rhombohedral ordered Hf0.8Zr0.2N (R-3m) by r²SCAN -> ρ(300 K) for 8 nm × 8 nm wire from r2SCAN 26.6 μΩ cm